Computed values

0°-aligned GaSe bilayer with one layer shifting laterally from AbbA BccB to AbbA CaaC registry, ε_biaxial = -2%, registry given bottom first, anions in caps
functional: r²SCAN+rVV10
remark: not checked against measurements
shear-type domain boundary energy (Frenkel-Kontorova): 0.667 eV/nm
tensile domain-wall energy per unit length in the FK model: 1.110 eV/nm
Frenkel–Kontorova width of a tensile-type domain wall: 7.98 nm